## RbYIn2Br6 [R3, no. 146], -0.8% equibiaxial strain in (10-10)
revPBE0 results
calculated band gap Eg: 4.87 eV

## TiSn2Se6, two-dimensional (2D) nanosheet
r2SCAN results
CBM depth below vacuum: 5.72 eV

## NaHoO2 [R-3m, no. 166]
HSE06 results
volume: 13.8 Å³/atom

## LuGaCl6 [C2, no. 5], in the InGaCl6 lattice
HSE06+D3 results
calculated direct band gap: 5.206 eV
50th-percentile optical transition energy: 10.59 eV

## SiP2O7 [P63/m, no. 176], +2% equibiaxial strain in (0001)
PBEsol results
electron band mass: 0.54 mₑ

## MgTi2O4 [Cmcm, no. 63], +3% equibiaxial strain in (001)
r2SCAN results
a-axis length: 2.965 Å
unit cell dimension b: 9.869 Å
lattice parameter c: 9.723 Å
D_calc: 4.297 g/cc
average nearest-neighbor distance: 2.035 Å
shortest bond length from Mg to its first coordination sphere: 2.089 Å
experiment: unstrained MgTi2O4 (spinel, Fd-3m): density 4.05 g/cm³ (pycnometry)

## Ag4B4TeSSe6 [P1, no. 1]
BEEF-vdW results
calculated band gap Eg: 1.49 eV

## TiPt2Al [P4/mmm, no. 123], -3% equibiaxial strain in (001)
PBEsol+DMFT results
calculated band gap Eg: 0.00 eV

## NiAu5In2 [Pmm2]
MACE-MPA-0 (machine-learned potential) results
volume: 18.0 Å³/atom

## V6RuCo [Pm-3, no. 200], under uniaxial strain of -1% in the [001] direction
PBEsol results
D(E) averaged from about 0.2 eV below to about 0.2 eV above EF: 0.879 states/eV per atom
strain energy: 1.461 meV/atom
axial stress under uniaxial loading (tensile positive): -3.560 GPa

## Sr4ZnCdSi4O2S12 [P-4, no. 81], under uniaxial strain of +3% in the [100] direction
r2SCAN results
strain energy: 4.163 meV/atom
axial stress under uniaxial loading (tensile positive): 1.941 GPa

## Rb2NaSmCl6 [Fm-3m]
PET-OMat-S (machine-learned potential) results
volume: 32.5 Å³/atom

## LaYNi4Ga2 [P-6m2, no. 187]
PBEsol results
ΔHf: -0.53 eV/atom

## MgZn5STe3Se2 [Pm, no. 6]
r2SCAN results
hole eff. mass (directional harmonic avg.): 0.294 mₑ

## Na3AsS4 [I-42m], on the lattice of Ag3AsS4
evGW@r2SCAN results
calculated band gap Eg: 5.42 eV

## CoNi3Si4 [R3, no. 146], +1% equibiaxial strain in (11-20)
PBEsol results
volume: 11.0 Å³/atom